Calculations on tetragonal Y5Rh2Te (I4/mcm, no. 140) with r2SCAN (remark: metallic, and in good metals electrons carry most of the heat) yield a bulk over shear modulus of 3.30, a longitudinal sound speed of 3.75 km/s, a transverse sound speed of 1.74 km/s, a mean sound speed of 1.96 km/s, a Debye temperature of 199 K and a minimum lattice thermal conductivity of 0.47 W/(m K).